Simulation summary

| Crystal | Symmetry | Case | Method | Remark | ΔHf [eV per atom] | expt. |
|---|---|---|---|---|---|---|
| scandium tantalum germanide ScTaGe4 | F222 | - | SevenNet-l3i5 (machine-learned potential) | - | -0.38 | - |
| magnesium thioindate (MgIn2S4) | Fd-3m | - | PET-MAD-S 1.6 (machine-learned potential) | - | -1.07 | - |
| rhombohedral tungsten(IV) sulfide | - | - | MACE-MPA-0+D3(BJ) (machine-learned potential) | - | -0.96 | WS2 (P63/mmc): formation enthalpy -62 kcal/mol (298 K) |
| magnesium zinc chloride Mg2ZnCl6 | C2/m | sheet, 1-layer-thick film | PET-OMat-S+D3(BJ) (machine-learned potential) | - | -1.83 | - |
| strontium zirconium hafnium oxide Sr3ZrHf2O9 | Cmmm | - | PW91 | - | -3.46 | - |
| hexagonal La2O3 | P-3m1 | - | DFT-PBE | - | -3.33 | formation enthalpy -1793.7 kJ/mol (A-type, 298 K) |
| LuYNi2In | Amm2 | - | DFT-PBEsol | - | -0.56 | - |
| NiCo2SiGe | P3m1 | - | PET-OMat-S (machine-learned potential) | - | -0.30 | - |
| iron nickel boride FeNiB2 | Pmn21 | - | DFT (LDA) | doubtful: it includes the strain energy of another functional's geometry | -0.45 | - |
| Ru5Pt intermetallic | Pmmn | - | SevenNet-0 (machine-learned potential) | - | 0.02 | - |
| ordered MgSi0.25Ge0.75N2 | P1 | - | PET-OMat-S (machine-learned potential) | - | -0.78 | - |
| SnSiO4 | P-421m | - | MACE-MPA-0+D3(BJ) (machine-learned potential) | - | -2.31 | - |